Calculated properties

Q: What does r2SCAN+rVV10 give for a NbVSe6(001) slab (Pm, #6)?
A: The γ_surf is 0.2 J/m2.

Q: What does derived from diffusion Monte Carlo on cohesion (with LDA's fixed nodes) and from the RPA on formation and cohesion (on r2SCAN's orbitals) give for Al3BC3 (Pnma, #62)?
A: The cohesive-energy deficit in the random-phase approximation (RPA) is 0.36 eV atom⁻¹.

Task: estimate the r2SCAN+U result for Cu2MnTiO6 (Ibca, #73).
Answer: calculated direct band gap 0.81 eV

Task: estimate the r²SCAN result for CaIr2O5 (Cmc21).
Answer: cell volume per atom 11 A^3/atom

Q: What does r2SCAN+U give for VOF (P2/m, #10)?
A: The cell volume per atom is 11 A^3/atom.

Q: What does r2SCAN+rVV10 give for FeSc2Te4 (P2/m, #10)?
A: The maximum on-site magnetic moment is 3.41 Bohr magnetons, the μ_0M_s is 0.00 T and the ferromagnetic stabilization energy relative to the lowest competing magnetic order is -39.2 meV per magnetic atom.

Q: What does r²SCAN give for Ca2C3 (C2/m)?
A: The mass per unit volume is 2.65 g/cm^3, the signed distance to the hull of all other phases (positive above) is -147 meV atom⁻¹ and the E_coh per atom is 5.68 eV atom⁻¹.

Q: What does r2SCAN+rVV10 give for CoNi2P (I-4, #82)?
A: The mass per unit volume is 8.08 g/cm^3, the signed distance to the hull of all other phases (positive above) is 36 meV atom⁻¹, the E_coh per atom is 4.98 eV atom⁻¹ and the N(EF) is 0.35 per eV per atom.